With HISS, we obtain for the (10-10) surface of Zr3RhNi2Ga3 intermetallic [P-62m, hexagonal] (17.9 Å thick film) a density of states within about 0.2 eV of the Fermi level of 0.399 states/eV per atom.
With r2SCAN+rVV10, we obtain for a Hf dopant on a Co site in Heusler TiCo2Al [Fm-3m, cubic] (1 of 16 replaced) (remark: doubtful) a density of states within about 0.4 eV of the Fermi level of 0.363 states/eV per atom, a spin polarisation near the Fermi level of 65.55 %, a net spin moment of the cell of 9 μB and a largest spin moment on one atom of 1.147 μB.
With DFT-PBEsol, we obtain for the (0 1 0) surface of Y3C (yttrium carbide) [Immm, orthorhombic] (7.4 Å thick film) a work function of 2.76 eV.
Calculations on LaAgZn2 intermetallic [Fm-3m, cubic] with DFT-HSE06 yield a calculated band gap of 0.00 eV.
With DFT-PBEsol, we obtain for a neutral K-on-Au antisite in K3Au3As2 [R-3m] (32-atom cell, from the pure elements) a formation energy of 1.05 eV.
With DFT-HSE06, we obtain for HfMo3S4Te2Se2 [Cm] a calculated band gap of 0.00 eV.
Calculations on the (1 0 0) surface of WCoPt2 intermetallic [I4/mmm, tetragonal] (3.8 Å thick film) with BEEF-vdW yield a density of states within about 0.2 eV of the Fermi level of 0.940 states/eV per atom, a spin polarisation near the Fermi level of -25.28 % and a largest spin moment on one atom of 1.738 μB.
Calculations on the (11-20) surface of ScZnIn intermetallic [P63mc, hexagonal] (6.7 Å thick film) with HISS yield a density of states within about 0.2 eV of the Fermi level of 0.507 states/eV per atom.